DFT results

Formula	Space group	System	Functional	Remark	Defect formation enthalpy ΔH_f [eV]
orthorhombic In2Al3As3Sb2	Imm2, orthorhombic	neutral missing Sb atom (next to 4 In), 50-atom cell, from the pure elements	rev-vdW-DF2	doubtful: it includes the strain energy of another functional's geometry	0.48
Pd2AuSn	P4/mmm	neutral Pd vacancy, 32-atom cell, from the pure elements	HSE06	doubtful: it includes the strain energy of another functional's geometry	1.17
monoclinic NaTi5Se8	C2/m, monoclinic	neutral missing Se atom (site 3 of 4), 28-atom cell, from the pure elements	HSE06	doubtful: it includes the strain energy of another functional's geometry	3.42
Fe3Pt13	Amm2	neutral Pt vacancy (site 4 of 7), 32-atom cell, Fe-rich	r²SCAN	doubtful: it includes the strain energy of another functional's geometry	0.57
CdZn2Se3	-	neutral Zn on the Cd site in a sheet, 36-atom cell, from the pure elements	PET-OMat-S (machine-learned potential)	-	-0.31
Y3Co2Al9	Immm	neutral Al vacancy (10-fold site), 28-atom cell, from the pure elements	rev-vdW-DF2	doubtful: it includes the strain energy of another functional's geometry	1.76
hexagonal Ti3FePd12	P-6m2, hexagonal	neutral missing Pd atom (next to 2 Fe, 8 Pd and 2 Ti), 48-atom cell, from the pure elements	r²SCAN	doubtful: it includes the strain energy of another functional's geometry	1.75
rhombohedral SrRu2IrGa4	R-3m, rhombohedral	neutral interstitial Sr, 32-atom cell, from the pure elements	r²SCAN	-	3.68